1. WMo3S6Se2 (Imm2), +1.8% shear strain between [001] and [100]: r2SCAN+D3(BJ) mean nearest-neighbour distance 2.415 Å, shortest S–X distance (X in the first shell) 2.387 Å, maximum first-shell bond length around sulfur 2.416 Å
2. Au2Cu7Sn3 (P3m1), on the lattice of Ni2Cu7Sn3: PBEsol mean nearest-neighbour distance 2.529 Å, mean bond length between the Au site and its 14 nearest neighbours 2.787 Å
3. Hf2N2Se (P63/mmc), +1.6% biaxial strain in the (0001) plane, other dimensions held: r2SCAN mean nearest-neighbour distance 2.296 Å, shortest Hf–X distance (X in the first shell) 2.141 Å, maximum first-shell bond length around hafnium 2.155 Å
4. zirconium titanate (ZrTiO4) (No. 47), [010] axis strained by +2.4%, remaining dimensions unchanged: r2SCAN mean nearest-neighbour distance 2.025 Å, shortest O–X distance (X in the first shell) 2.008 Å, maximum first-shell bond length around oxygen 2.165 Å